Calculated properties

| Crystal | System | Method | Remark | Bond strength (BDE, 0 K) [eV] |
|---|---|---|---|---|
| gas-phase dissociation GeCl2(NEtMe) → GeCl2 + NEtMe | - | ωB97M-V//ωB97X-D3(BJ) | not checked against measurements | 1.12 |
| gas-phase dissociation Zn(NMe2)2 → Zn(NMe2) + NMe2 | - | B2GP-PLYP-D3(BJ)//ωB97X-D3(BJ) | not checked against measurements | 2.98 |
| the gas-phase dissociation YCl3(C2H4) → YCl3 + C2H4 | - | PBE0-D3(BJ)//ωB97X-D3(BJ) | not checked against measurements | 0.80 |
| the gas-phase dissociation ZrCpBr → ZrBr + Cp | - | PBE0-D3(BJ)//ωB97X-D3(BJ) | not checked against measurements; a ground state's spin is unsure | 4.92 |
| the gas-phase dissociation MoF5(NH2) → MoF4(NH2) + F | - | PBE0-D3(BJ)//ωB97X-D3(BJ) | not checked against measurements | 3.10 |
| removal of one chlorine atom from an isolated SiCl₂(OH)₂ molecule to leave SiCl(OH)₂ | - | PBE0-D3(BJ)//ωB97X-D3(BJ) | not checked against measurements | 4.81 |
| gas-phase dissociation AgMe → Ag + CH3 | - | r2SCAN-D4//ωB97X-D3(BJ) | not checked against measurements | 1.73 |
| gas-phase dissociation Cu(acac)(PF3) → Cu(acac) + PF3 | acac: acetylacetonato | B2GP-PLYP-D3(BJ)//ωB97X-D3(BJ) | not checked against measurements | 1.59 |
| gas-phase dissociation GaH2(NEtMe) → GaH(NEtMe) + H | - | ωB97M-V//ωB97X-D3(BJ) | not checked against measurements | 3.48 |
| the gas-phase dissociation BMe2(OMe) → BMe2 + OCH3 | - | ωB97M-V//ωB97X-D3(BJ) | not checked against measurements | 5.86 |
| gas-phase dissociation PhCF3 → C7H5F2 (SMILES F[C](F)c1ccccc1) + F | parent molecule: trifluoromethylbenzene | B2GP-PLYP-D3(BJ)//ωB97X-D3(BJ) | not checked against measurements; spin-contaminated | 5.15 |
| gas-phase dissociation ZnMe(dmae) → ZnMe + dmae | dmae: 2-dimethylaminoethoxo | r2SCAN-D4//ωB97X-D3(BJ) | not checked against measurements | 3.85 |
| the gas-phase dissociation Al(NMe2) → Al + NMe2 | - | CCSD(T)//ωB97X-D3(BJ) | not checked against measurements | 3.81 |
| gas-phase dissociation 1-C4H8 → C2H5 + C2H3 | parent molecule: 1-butene | B2GP-PLYP-D3(BJ)//ωB97X-D3(BJ) | not checked against measurements | 4.17 |
| the gas-phase dissociation TiCl3(NEtMe) → TiCl2(NEtMe) + Cl | - | PBE0-D3(BJ)//ωB97X-D3(BJ) | not checked against measurements | 4.11 |
| gas-phase dissociation Ta(NEt)Cl3 → Ta(NEt)Cl2 + Cl | - | PBE0-D3(BJ)//ωB97X-D3(BJ) | not checked against measurements | 4.89 |
| the gas-phase dissociation Mo(EtCp)(CO) → Mo(EtCp) + CO | - | ωB97M-V//ωB97X-D3(BJ) | not checked against measurements | 2.16 |
| removal of one chlorine atom from an isolated PtCl₃ molecule to leave PtCl₂ | - | PBE0-D3(BJ)//ωB97X-D3(BJ) | not checked against measurements | 1.92 |
| removal of one chlorine atom from an isolated InHCl₂ molecule to leave InHCl | - | B2GP-PLYP-D3(BJ)//ωB97X-D3(BJ) | not checked against measurements | 3.86 |
| removal of one chlorine atom from an isolated MoF₃Cl₂ molecule to leave MoF₃Cl | - | ωB97M-V//ωB97X-D3(BJ) | not checked against measurements | 2.33 |
| the gas-phase dissociation Ir(allyl)(CO)3 → Ir(CO)3 + allyl | - | ωB97M-V//ωB97X-D3(BJ) | not checked against measurements | 2.91 |
| gas-phase dissociation SH(OMe) → SH + OCH3 | - | B2GP-PLYP-D3(BJ)//ωB97X-D3(BJ) | not checked against measurements | 2.46 |
| the gas-phase dissociation Ru(cod)(CO)2 → Ru(cod)(CO) + CO | cod: 1,5-cyclooctadiene | ωB97M-V//ωB97X-D3(BJ) | not checked against measurements | 1.69 |
| removal of one chlorine atom from an isolated NbFCl₄ molecule to leave NbFCl₃ | - | r2SCAN-D4//ωB97X-D3(BJ) | not checked against measurements | 3.32 |